Computed values

## Ce2Ni5Cu5 (Pmmm), (100) surface, slab: large
RPBE results
E_ads of CH₃ (RPBE): 0.38 eV

## PdBe₂ (Fd-3m), (111) facet
RPBE results
E_ads of CH₃ (RPBE): -0.01 eV

## PtGeTe (P2₁3), (100) facet
RPBE results
E_ads of CH₃ (RPBE): 0.55 eV

## Y₂Pt₇Al₁₂ (P-6)
RPBE results
E_ads of CH₃ (RPBE): 0.21 eV